DFT results

- orthorhombic Na2SiAsP in Ima2, No. 46: PET-OMAD-S (machine-learned potential) (remark: without LO-TO splitting) highest optical phonon frequency at Γ 474 cm⁻¹
- tetragonal Ta4FeIr3 in I4/mmm, No. 139: SevenNet-0 (machine-learned potential) (remark: without LO-TO splitting) highest optical phonon frequency at Γ 178 cm⁻¹
- C22H14 in P-1, at 0.5 GPa: rVV10 (remark: without LO-TO splitting) highest optical phonon frequency at Γ 3116 cm⁻¹
- Mg4Sc2N in I4/mmm: GGA-PBEsol (remark: without LO-TO splitting) highest optical phonon frequency at Γ 632 cm⁻¹
- tetragonal NbMn4Mo5 in P4/mmm, No. 123: GGA-PBEsol (remark: without LO-TO splitting) highest optical phonon frequency at Γ 253 cm⁻¹
- tetragonal Sc5NiAg4 in P4/mmm, No. 123: HSE (remark: without LO-TO splitting) highest optical phonon frequency at Γ 235 cm⁻¹
- monoclinic C10H9NO2 in P21, No. 4, P = 1 GPa: PET-OMAD-S+D3(BJ) (machine-learned potential) (remark: without LO-TO splitting) highest optical phonon frequency at Γ 3123 cm⁻¹
- hexagonal YSiGe in P63/mmc, No. 194: PET-OMAD-S (machine-learned potential) (remark: without LO-TO splitting) highest optical phonon frequency at Γ 313 cm⁻¹